BaSc4O6 in Cmcm by r²SCAN -> N_5d(EF) of Ba in states/(eV·Ba atom) 0.22, N_3d(EF) of Sc in states/(eV·Sc atom) 0.92, N_2p(EF) of O in states/(eV·O atom) 0.070
Ti4CuSnC2 in P-6m2 by r²SCAN -> N_3d(EF) of Ti in states/(eV·Ti atom) 0.85, N_3d(EF) of Cu in states/(eV·Cu atom) 0.16, N_5s(EF) of Sn in states/(eV·Sn atom) 0.015, N_5p(EF) of Sn in states/(eV·Sn atom) 0.13, N_2p(EF) of C in states/(eV·C atom) 0.075